formula, space group, system, functional, remark, result, measured
α-titanium trichloride, No. 148, "two-dimensional structure, 1 layer thick", r2SCAN+rVV10, -, ionization energy 5.57 eV, -
cubic zinc oxide(110) surface, No. 216, film thickness 4.8 Å, PBEsol, -, surface energy 1.09 J/m², -
monoclinic Ge5P6Si, No. 8, "two-dimensional structure, 1 layer thick", PBE+D3(BJ), -, mean distance to the nearest neighbour 2.334 Å; height between the outermost atoms 4.888 Å; lattice constant a 3.608 Å; lattice constant b 21.10 Å, -
SnPt2S3Se3, Cm, "sheet, 1 layer", LDA, doubtful, electron affinity 4.70 eV, -
Zn2SeS, P2, -, r2SCAN, -, volume 19.1 Å³ per atom, -
Sc3Ga2N5, C2/m, "(100) surface, 4.5 Å film", r2SCAN, doubtful: it includes the strain energy of another functional's geometry, surface energy 3.14 J/m², -
hexagonal BiRb3, No. 194, "neutral Rb vacancy (11-fold site), supercell of 24 atoms, under rubidium-rich conditions", SevenNet-0 (machine-learned potential), -, formation energy 0.38 eV, -
NbMo, -, "(010) film, about 9 Å thick ({110} on the underlying cubic axes), with Re for the outermost Mo", PBE, -, work function 4.54 eV, -
SiGeC2, P4/mmm, "(110) surface, 8.5 Å film", PBE, -, mean distance to the nearest neighbour 2.062 Å; distance between the film's outermost nuclei 6.608 Å; shortest distance between two atoms 1.986 Å, -
tetragonal CdCoGeNi(110) surface, No. 99, film thickness 8.0 Å, PBEsol, -, density of states within about 0.2 eV of the Fermi level 0.673 states/eV per atom, -
orthorhombic perovskite barium titanate, -, -, PBE, -, calculated widest gap near the Fermi level 2.393 eV; calculated gap between filled and empty levels 2.393 eV, "BaTiO3 (tetragonal, P4mm): band gap = 3.3 eV"
hexagonal BiCu2Sn, No. 187, -, optB88-vdW, -, lowest optical phonon at the zone centre (negative if imaginary) 72.96 cm⁻¹, -
Bi2Br3Cl3, -, sheet, WC, doubtful, ionization energy 7.56 eV, -
MgAgSb, F-43m, "(110) surface, 6.9 Å film", PBE+D3(BJ), -, work function 4.38 eV, -
monoclinic MgO2Sn(010) surface, No. 11, film thickness 7.0 Å, PBEsol, -, electron affinity 2.91 eV, -
rhombohedral antimony telluride, No. 166, "two-dimensional structure, N = 2 layers", rSCAN, -, ionization energy 4.73 eV, -